Computed values

r2SCAN+rVV10 gives the (111) rock-salt yttrium antimonide surface (space group Fm-3m, no. 225) (top layer a half layer of Sb, then Y) an electron work function of 5.11 eV.